DFT results

solid Ga(C6H15Sb)(tBu)3 (C6H15Sb has SMILES C[CH2][Sb]([CH2]C)[CH2]C) (molecular crystal, space group P21/c, 4 formula units per primitive cell) was studied in rev-vdW-DF2, where its mean Ga-C bond length equals 2.057 Å, its mean Ga-Sb bond length equals 2.833 Å, its nearest C–H distance between neighboring molecules equals 2.78 Å, its shortest nonbonded H...H distance between molecules equals 2.24 Å and its shortest nonbonded C...C distance between molecules equals 3.72 Å.
A C atom (in C6H13S; bonded to 3 H and C) of reacted HexSH (split into C6H13S (on W) and H (on W)) on bare W(110) slab (surface coverage 0.88 nm⁻²) was studied in r2SCAN on r2SCAN+rVV10 geometries (remark: other products may be lower), where its Bader atomic charge q(C) in the electronic ground state equals -0.04 e, its C Bader charge (core-hole state, incl. hole charge) equals -1.13 e and its Bader electrons gained by the adsorbate upon core-hole creation (overestimates the charge transfer) equals 0.34.
Within r2SCAN + Boltzmann transport with a constant mean free path, lanthanum platinum borocarbide (I4/mmm, tetragonal) (r2SCAN-optimized geometry) (remark: not checked against measurements) is found to have a [ρ(B) − ρ(0)]/ρ(0) (orbital, B ⊥ J, mean of three axes, Bλ = 100 T nm) of 1.7 %, a [ρ(B) − ρ(0)]/ρ(0) (orbital, B ⊥ J, mean of three axes, Bλ = 1000 T nm) of 32 %, a longitudinal orbital MR (three-axis average, field × mean free path = 100 T nm) of 0.70 % and a longitudinal orbital MR (three-axis average, field × mean free path = 1000 T nm) of 20 %.
An O vacancy (charge +1; the missing O was bonded to 1 Ga and 3 Zn; nearest metals Zn at 2.1 Å, Zn at 2.2 Å, Zn at 2.5 Å, Ga at 2.5 Å and Ga at 3.1 Å) in amorphous 1:3:6 indium-gallium-zinc oxide was studied in LAK on r2SCAN geometries (remark: not checked against measurements; a learned potential made the glass; this form is never the stable one in HSE06), where its overall ESR hyperfine broadening from In, Ga and H nuclei (standard deviation σ) equals 48.1 mT, its standard deviation of the full EPR spectrum due to In, Ga and H hyperfine splittings excluding the largest-contributing nucleus equals 27.0 mT and its effective fraction of the ~150-atom cell over which the spin is delocalised (participation ratio) equals 0.054.
Within optB88-vdW//r2SCAN+rVV10, the reaction [C4H10O3P]* + Ru(tmm)(CO)3 → [C4H10O3P]Ru(tmm)(CO)2* + CO (Ru(tmm)(CO)3 = tricarbonyl(trimethylenemethane)ruthenium) at a full inhibitor layer of butylphosphonic acid (bound by BuPO3H2 → PC4H10O3* + ½ H2; 5.9 per nm²), less one molecule per cell, on Mo(110) (clean surface) (supercell area of 1.54 nm²) (remark: not checked against measurements; from a constrained structure, not a true saddle; the reference layer relaxed to a lower form) is found to have a transition-state energy relative to the separated reactants of 4.66 eV and a transition-state energy relative to the adsorbed state of 5.21 eV.
Within r2SCAN+rVV10, a 4-layer stack of BN in Ab Ca Ac Cb stacking (sites labeled bottom to top, uppercase for anions and lowercase for cations) (remark: not checked against measurements) is found to have an average electrostatic potential at the atoms of layer 2 relative to those of layer 1 (layers numbered from the bottom) of -91.3 mV, a sheet density of electrons donated by layer 1 to layer 2 above of 2.96 ×10¹² cm⁻², an average electrostatic potential at the atoms of layer 3 relative to those of layer 2 (layers numbered from the bottom) of 0.0 mV, a sheet density of electrons donated by layer 2 to layer 3 above of 0.00 ×10¹² cm⁻², an average electrostatic potential at the atoms of layer 4 relative to those of layer 3 (layers numbered from the bottom) of 91.3 mV and a sheet density of electrons donated by layer 3 to layer 4 above of -2.96 ×10¹² cm⁻².
Within PBEsol at r2SCAN's lattice, a pair made of a Mg-for-Si substitution and a N-for-O substitution in quartz (silica) (P3221, trigonal) (q = +2, point group C1) is found to have a defect bond length d_N-O (shortest) of 1.292 Å.
Within r2SCAN+rVV10 on rev-vdW-DF2 geometries, an ordered monolayer of the thiol C18H38S (R-SH → RS* + H*, R = octadecyl, H* on a surface anion) on TiO2 (anatase, (101) surface, no adsorbates) (Γ = 2.58 molecules nm⁻², 1/cell) (remark: not checked against measurements; protons moved, so the layer isn't quite the equation's product) is found to have a per-molecule reaction energy ΔEr (from the uncoated surface and gaseous reactant, ΔEr < 0 favorable) of -2.38 eV.
the gas-phase dissociative ionization e⁻ + TiF2(NMe2)2 → TiF2(NMe2) + NMe2⁺ + 2 e⁻ was studied in PBE0-D3(BJ)//ωB97X-D3(BJ) (remark: not checked against measurements; a ground state's spin is unsure; the ion is taken intact, though it has a lower isomer), where its thermodynamic energy threshold E_thr at 0 K equals 11.73 eV.
Sn diffusion by exchange with a vacancy in nickel monoaluminide (Pm-3m, cubic) (substituting for Al, as a complex with a vacant Al site) was studied in r²SCAN, where its net atomic charge of Sn from Bader analysis, lowest-energy state equals 0.15 e, its μ(Sn) in the lowest-energy state equals 0.0 μ_B, its relaxation volume in the lowest-energy state equals 0.1 Å^3, its closest Sn-Ni contact in the lowest-energy structure equals 2.51 Å and its closest Sn-Al contact in the lowest-energy structure equals 2.83 Å.
Within r2SCAN+rVV10, an isolated S adatom on Pt(111) (remark: the program warned about an electronic state) is found to have a shortest interatomic distance to Pt at the equilibrium adsorption site (lowest in energy) of 2.25 Å, a vertical adatom height in the most favourable adsorption site, referenced to the clean surface's outermost atom of 1.53 Å, a Bader charge at the lowest-energy site of -0.09 e, an adatom local spin magnetic moment, magnitude, by Hirshfeld analysis at the energetically most favorable site of 0.00 μ_B and a ΔE(hcp − fcc) of 0.270 eV.
the reaction CH3CH2OH* + F* → CH3CH2O* + HF* on the Ru(0001) surface was studied in rev-vdW-DF2 (remark: this method missed its lab check; a lower minimum lies just before the saddle), where its activation barrier with respect to the separately adsorbed reactants equals 0.14 eV.